{"formula": "β-tin", "sg": "I4_1/amd", "case": "(001) biaxial strain, ε = +1.6%", "xc": "WC", "remark": "doubtful", "E_strain [meV per atom]": 3.956}
{"formula": "ScAlN2", "sg": "R-3m", "case": "-2.4% (0001) biaxial strain, out-of-plane dimension fixed", "xc": "SevenNet-l3i5 (machine-learned potential)", "E_strain [meV per atom]": 19.14, "mean biaxial stress (tension positive) [GPa]": -13.52}
{"formula": "gallium arsenide (GaAs)", "case": "(111) biaxial strain, ε = -3%", "xc": "PBE", "E_strain [meV per atom]": 21.46, "mean biaxial stress (tension positive) [GPa]": -4.951}
{"formula": "hexagonal diamond silicon", "case": "uniaxial [11-20] strain of +1%", "xc": "r2SCAN", "E_strain [meV per atom]": 1.127, "uniaxial tensile stress (negative in compression) [GPa]": 1.796}
{"formula": "gamma-magnesium orthosilicate", "case": "(001) biaxial strain, ε = -1.6%", "xc": "PBEsol", "E_strain [meV per atom]": 6.034, "mean biaxial stress (tension positive) [GPa]": -6.279}
{"formula": "low quartz (silica)", "case": "+2.4% (0001) biaxial strain, out-of-plane dimension fixed", "xc": "PBE", "E_strain [meV per atom]": 3.822, "mean biaxial stress (tension positive) [GPa]": 1.852}
{"formula": "zinc telluride (ZnTe)", "case": "+3% (001) biaxial strain, out-of-plane dimension fixed", "xc": "PBEsol", "remark": "doubtful", "E_strain [meV per atom]": 13.52}
{"formula": "beryllium (Be)", "sg": "P6_3/mmc", "case": "uniaxial ε_[0001] = +2.4%, ε_⊥ = 0", "xc": "MACE-MPA-0 (machine-learned potential)", "E_strain [meV per atom]": 4.440, "uniaxial tensile stress (negative in compression) [GPa]": 7.244}
{"formula": "2H-SnS2", "sg": "P-3m1", "case": "-1% biaxial strain in the (0001) plane", "xc": "r2SCAN+D3(BJ)", "E_strain [meV per atom]": 2.645, "mean biaxial stress (tension positive) [GPa]": -1.711}
{"formula": "cubic zinc sulfide", "case": "uniaxial ε_[110] = +2%, ε_⊥ = 0", "xc": "MACE-MPA-0 (machine-learned potential)", "E_strain [meV per atom]": 3.008, "uniaxial tensile stress (negative in compression) [GPa]": 2.344}
{"formula": "rutile germanium dioxide", "sg": "P4_2/mnm", "case": "(001) biaxial strain, ε = +0.5%", "xc": "optB86b-vdW", "E_strain [meV per atom]": 0.397, "mean biaxial stress (tension positive) [GPa]": 1.744}
{"formula": "GeSi3", "sg": "P-4m2", "case": "+1.2% biaxial strain in the (110) plane", "xc": "r2SCAN", "E_strain [meV per atom]": 3.129, "mean biaxial stress (tension positive) [GPa]": 2.046}
{"formula": "wurtzite ZnO", "sg": "P63mc", "case": "-1.5% biaxial strain in the (0001) plane", "xc": "RPBE", "E_strain [meV per atom]": 3.244, "mean biaxial stress (tension positive) [GPa]": -2.984}
{"formula": "SnGeSi4", "sg": "I-4m2", "case": "+1.5% biaxial strain in the (001) plane", "xc": "GFN1-xTB (tight binding)", "E_strain [meV per atom]": 3.260, "mean biaxial stress (tension positive) [GPa]": 1.439}
{"formula": "indium nitride (InN)", "case": "(0001) biaxial strain, ε = +3%", "xc": "PBE", "E_strain [meV per atom]": 19.56, "mean biaxial stress (tension positive) [GPa]": 6.504}
{"formula": "beryllium sulfate (BeSO4)", "sg": "I-4", "case": "(001) biaxial strain, ε = -2%", "xc": "SevenNet-l3i5 (machine-learned potential)", "E_strain [meV per atom]": 1.397, "mean biaxial stress (tension positive) [GPa]": -0.915}
{"formula": "zinc-blende boron arsenide", "case": "uniaxial [111] strain of +2.4%", "xc": "PBEsol", "E_strain [meV per atom]": 7.727, "uniaxial tensile stress (negative in compression) [GPa]": 7.508}
{"formula": "cadmium telluride (CdTe)", "case": "uniaxial ε_[110] = +2.4%, ε_⊥ = 0", "xc": "PBEsol+D3", "E_strain [meV per atom]": 3.825, "uniaxial tensile stress (negative in compression) [GPa]": 1.559}
{"formula": "ScInN2", "sg": "R3m", "case": "+2.25% uniaxial strain along [11-20], other dimensions held", "xc": "PBE", "E_strain [meV per atom]": 4.846, "uniaxial tensile stress (negative in compression) [GPa]": 4.640}
{"formula": "NbSiAs", "sg": "P4/nmm", "case": "(001) biaxial strain, ε = +2%", "xc": "MACE-MPA-0 (machine-learned potential)", "E_strain [meV per atom]": 15.50, "mean biaxial stress (tension positive) [GPa]": 7.529}
{"formula": "marcasite-type ruthenium diarsenide", "case": "+2% (001) biaxial strain, out-of-plane dimension fixed", "xc": "PET-MAD-S 1.6 (machine-learned potential)", "E_strain [meV per atom]": 16.62, "mean biaxial stress (tension positive) [GPa]": 7.552}
{"formula": "CaCd2P2", "sg": "P-3m1", "case": "(0001) biaxial strain, ε = +2.4%", "xc": "PET-OMAD-S (machine-learned potential)", "E_strain [meV per atom]": 10.16, "mean biaxial stress (tension positive) [GPa]": 3.041}
{"formula": "MgZnO2", "sg": "R3m", "case": "(0001) biaxial strain, ε = -0.75%", "xc": "rigid-ion Morse (force field)", "E_strain [meV per atom]": 0.988, "mean biaxial stress (tension positive) [GPa]": -1.794}
{"formula": "tetragonal platinum(II) sulfide", "case": "(001) biaxial strain, ε = -1%", "xc": "AM05", "E_strain [meV per atom]": 1.873, "mean biaxial stress (tension positive) [GPa]": -1.584}